Computed values

crystal & system & theory & remark & result \\
\hline
Cl/Ge(001)-(2×1) & reaction AsH3(g) + Cl* → AsH2* + HCl(g) (exchange with a surface group; the two bonds swap partners) at a surface Sn atom next to Ge, 2.56 nm² surface cell & ωB97M-V//r2SCAN+rVV10 & not checked against measurements & Ea from the adsorbed state 0.90 eV; apparent activation energy (TS relative to the separated reactants) 0.64 eV; activation energy of the reverse reaction starting from the adsorbed products 0.90 eV; effective energy barrier including the desorption step (largest climb from any state to any later state) 0.90 eV \\
B on Si's site with added H near the interface of nitrided SiO2 on the polar faces of 4H-SiC & 3.7 Å into the 4H-SiC from interface 1, the Si face, (0001), of 4H-SiC against nitrided SiO2 & HISS & one site in one model; not checked against measurements & energy change on passivation with the atomic chemical potential set by H2 molecules and the Fermi level at the center of the 4H-SiC bandgap (negative if energy is released) -1.21 eV \\